| Formula | Symmetry | Method | E_f [eV per atom] |
|---|---|---|---|
| GdVN2S | Cmcm | PBE | -1.24 |